Crystal & Symmetry & System & Method & Remark & Formation energy per atom [eV per atom] & experiment \\
\hline
Ge2SnSiO8 & P1 & 2 + 2 superlattice & MACE-MPA-0+D3(BJ) (machine-learned potential) & - & -2.03 & - \\
HfGeSi & F222, no. 22 & - & PET-OMat-S (machine-learned potential) & - & -0.44 & - \\
cubic AlP & - & - & DFT-LDA & - & -0.61 & formation enthalpy -39.8 kcal/mol, or -0.863 eV/atom (298 K) \\
InGaAlAs₃ & Pm, no. 6 & superlattice, 1/1 stacking & LAK & doubtful: it includes the strain energy of another functional's geometry & -0.47 & - \\
ordered PdSi₀.₅Ge₀.₅ & Pmc2₁, no. 26 & superlattice, 3/3 stacking & PET-OMAD-S (machine-learned potential) & - & -0.57 & - \\
NaSbSe₂ & Pmmn, no. 59 & - & GGA-PBE & - & -0.63 & - \\
Pd₄SnPbGe₂ & P2₁, no. 4 & superlattice, 2/2 stacking & r²SCAN & - & -0.40 & - \\
PdNiSiGe & P2₁, no. 4 & superlattice, 2/2 stacking & GGA-PBE & - & -0.40 & - \\